Computed values

monoclinic ZrO₂(001) hydroxylated to 7.5 bridged OH groups/nm², Zr atom (in C9H24N3Zr; bonded to 3 N, and to 3 O of the surface) of the adsorbed product of the step O-H* + Zr(NEtMe)4 → O-Zr(NEtMe)3* + HNEtMe, at a coverage of 0.93/nm² by PBEsol ΔSCF on r²SCAN+rVV10 geometries (remark: its lab check passed, but had no case like this; the product may have lower forms; less sure for a transition metal in a compound) -> XPS chemical shift of Zr 3d5/2 from the substrate component -0.91 eV